According to r²SCAN+rVV10, Rb2CdUTe4 (P2/m) has a net magnetization of 0.25 μB per atom.